First-principles data

TaGe2 (10-10) contact to SiO2 (100) (P41212)
functional: r2SCAN+rVV10 with HSE06 band edges
remark: this method failed a lab check: a barrier's change between two metals on one substrate
Schottky barrier Φn: 3.38 eV
Schottky barrier Φp: 4.18 eV

PtS2 (0001) on a hexagonal CdS (10-10) substrate
functional: r2SCAN+rVV10
W_sep: 0.28 J m-2
minimum atom–atom distance between film and substrate: 3.02 Å
interface dipole: -0.28 eV

Sn (100) deposited on orthorhombic perovskite-structured LaGaO3 (010)
functional: r2SCAN+rVV10
interface distance d_int: 1.95 Å

Pmmn CuTe(001) on P42/mnm GeO2(100)
functional: r2SCAN+rVV10 with HSE06 band edges
remark: this method failed a lab check: a barrier's change between two metals on one substrate
Schottky barrier Φn: 0.00 eV
Schottky barrier Φp: 3.75 eV

TaMoN (001) on an AlP (110) substrate
functional: r2SCAN+rVV10
minimum atom–atom distance between film and substrate: 2.65 Å
interface dipole: -2.17 eV

F-43m CdS(110) on F-43m InP(110)
functional: r2SCAN+rVV10
valence band offset ΔEv (positive if lower in InP): -0.75 eV
experiment: the interface of InP with CdS: valence band offset = 0.77 eV (in size, (100) face, crystalline CdS on InP(100), photoemission)

Pd (111) on a BaSiF6 (11-20) substrate
functional: r2SCAN+rVV10
minimum atom–atom distance between film and substrate: 2.51 Å
interface dipole: 0.37 eV

CoGa on GaN(0001)
functional: r2SCAN with HSE06 band edges
remark: this method failed its lab check
Schottky barrier Φn: 1.15 eV
Schottky barrier Φp: 2.01 eV